{"compound": "beta-brass (CuZn)", "system": "(110) face, 8.2 Å thick film", "method": "GGA-PBEsol", "work function Φ [eV]": 4.73}
{"compound": "CaAg", "space_group": "Cmcm", "system": "(100) surface, 6.1 Å film", "method": "GGA-PBEsol", "work function Φ [eV]": 3.28}
{"compound": "Al₃InP₂As₂", "space_group": "#6", "method": "GGA-PBE", "mixing enthalpy with respect to R3m In₂PAs and R3m Al₂PAs [meV/atom]": 25.80}
{"compound": "GeCr₂SiTe₆", "space_group": "#146", "system": "free-standing 2D crystal, thickness 1 layer", "method": "PBE+D3(BJ)", "maximum atom-resolved spin moment [Bohr magnetons]": 2.979}
{"compound": "α-trisilicon tetranitride", "space_group": "#159", "system": "Se_N center (site 1 of 4), site fraction 1/16", "method": "GGA-PBE", "net spin magnetization integrated over the cell [Bohr magnetons]": 1, "maximum atom-resolved spin moment [Bohr magnetons]": 0.181}
{"compound": "gamma-TiCu", "space_group": "P4/nmm", "method": "GGA-PBEsol", "density of states at the Fermi level [states/eV per atom]": 0.605, "Fermi-surface average of v_F [10⁵ m/s]": 3.781}
{"compound": "bcc wolfram", "system": "Nb_W center, dopant: Nb, 3.12%", "method": "GGA-PBEsol", "cell parameter a [Å]": 3.159, "mean distance between the dopant and its 8 nearest neighbours [Å]": 2.748, "relative change in volume per atom [%]": 0.395}
{"compound": "tetragonal germanium monoarsenide", "system": "V_As⁰ center, cell size N_atoms = 32", "method": "vdW-DF-cx", "average DOS within approximately ±0.4 eV of the Fermi level [states/eV per atom]": 0.320}